Simulation summary

At the r2SCAN+U level, MnNpBr$_6$ (R$\bar{3}$, #148) shows a formation energy of -1.45 eV/atom.

According to r²SCAN, HoBi(AsO$_4$)$_2$ (I$\bar{4}$m2, #119) has a formation energy of -2.02 eV/atom.

According to r2SCAN+rVV10, C$_{22}$H$_{14}$N$_2$ (P$\bar{1}$, #2) has a formation energy of 0.21 eV/atom.

At the r²SCAN level, Ca$_5$Pd$_6$Ag (Immm, #71) shows a formation energy of -0.57 eV/atom.